PET-MAD-S 1.6+D3(BJ) (machine-learned potential) gives SrCa₂F₆ (Immm, no. 71) a shear modulus (Hill average) of 36.38 GPa and a Young's modulus (Hill average) of 95.22 GPa.

MACE-MPA-0 (machine-learned potential) predicts that NaLiTaNbO₆ (R3, no. 146) has a shear modulus (Hill average) of 56.15 GPa, a Young's modulus (Hill average) of 139.7 GPa, an elastic constant C11 of 170.9 GPa, an elastic constant C12 of 39.80 GPa, an elastic constant C13 of 52.05 GPa and an elastic constant C33 of 190.1 GPa.

PBEsol gives MgCdZnO3 (P3m1) a shear modulus (Hill average) of 28.81 GPa, a Young's modulus (Hill average) of 79.99 GPa, an elastic constant C11 of 164.7 GPa, an elastic constant C12 of 90.17 GPa and an elastic constant C13 of 87.62 GPa.

SevenNet-0 (machine-learned potential) gives PdNiAgIn2 (P3m1) a shear modulus (Hill average) of 20.32 GPa, a Young's modulus (Hill average) of 56.82 GPa, an elastic constant C11 of 117.5 GPa, an elastic constant C12 of 84.80 GPa, an elastic constant C13 of 70.32 GPa and an elastic constant C33 of 151.4 GPa.